First-principles data

[r2SCAN+rVV10] β-phase Si3N4 (0001) surface functionalized with chlorine at 6.0 atoms/nm² and NH at 6.0 groups/nm², etch step (*N)SiCl3 + HCl(g) + H2O(g) → *NH + H2O(g) + SiCl4(g) (HCl breaking the last Si-N back bond, with H2O as the proton's relay; once the site has reacted with 2 HCl), periodic slab with a lateral area of 1.50 nm² (remark: includes the strain of a crowded layer): zero-point correction to the activation barrier (from the adsorbed state) = -0.06 eV, zero-point correction to the transition-state energy (relative to the separated reactants) = 0.08 eV, zero-point correction to the co-adsorption energy of both molecules before reaction = 0.14 eV, zero-point correction to the reaction energy (from the separated reactants to the separated products) = 0.14 eV
[r2SCAN+rVV10] (101) face of α-cristobalite (SiO2) bearing 4.9 single silanols (≡Si–OH) per square nanometre, reaction Zr-O-H* + SiH3(NiPr2) → Zr-O-SiH3* + HNiPr2 (next cycle's ligand exchange; following O-H* + ZrCl4 → O-ZrCl3* + HCl and then O-ZrCl3* + H2O → O-ZrCl2(OH)* + HCl and then O-ZrCl2(OH)* + H2O → O-ZrCl(OH)2* + HCl and then O-ZrCl(OH)2* + H2O → O-Zr(OH)3* + HCl; the grafted Zr is bonded to one O and one OH of the surface), periodic cell with a 1.63 nm² cross section: zero-point correction to the activation barrier (from an intermediate) = -0.03 eV, zero-point correction to the transition-state energy (relative to the separated reactants) = 0.02 eV, zero-point correction to the adsorption energy before reaction = -0.03 eV, zero-point correction to the reaction energy (from the separated reactants to the separated products) = 0.04 eV